Simulation summary

[r2SCAN+D4] As2Xe in P63/mmc: mean electron effective mass = 0.16 electron masses
[DFT-HSE06] monoclinic Mg₂Te₃O₈ in C2/c: electronic permittivity = 3.47, lowest optical vibration at Γ = 61 cm⁻¹, highest vibration at Γ, with the longitudinal shift = 814 cm⁻¹
[r2SCAN+rVV10 with independent particles and HSE06's gap] hexagonal K₅AuAs₂ in P6₃/mmc: electronic permittivity by independent particles = 6.10, spread of the onset of absorption between polarisations = 0.08 eV, absorption coefficient at 589 nm = 6.98 per μm
[DFT-r2SCAN] ThTi2O6 in C2/m: static dielectric constant = 31
[r2SCAN+rVV10] CrSiSe3 in P312: formation energy = -0.5 eV per atom
[HSE06 without dispersion (on r2SCAN+rVV10's structures)] orthorhombic TaSeCl₃ in Cmce, scheme: MBD-FI, parts: layers: exfoliation energy in HSE06 without a dispersion term = -2.9 meV/Å²
[DFT-HSE06] trigonal Rb₂PtH₃I₃ in P31m: calculated band gap = 4.1 eV
[DFT-HSE06] tetragonal Hg₂Nb₂O₇ in P4₁2₁2: calculated band gap = 2.0 eV [observed: Hg2Nb2O7 (Fd-3m): band gap = 1.8 eV]
[r2SCAN, at 300 K with vibrations] BaTaNbO6 in Pmc21: volume at 300 K with vibrations by r2SCAN = 14.00 Å³ per atom
[DFT-r2SCAN] hexagonal BaThTe₂ in P6₃/mmc: density = 7.13 g/cm³, energy above competing phases = 130 meV/atom, cohesive energy = 4.68 eV/atom, states at Fermi level = 0.61 per eV per atom
[DFT-r2SCAN] rhombohedral NiGeS in R3: formation energy = -0.4 eV per atom
[DFT-r2SCAN] LuGaSeS in R3m: density = 6.05 g/cm³, energy above competing phases = 168 meV/atom, cohesive energy = 4.57 eV/atom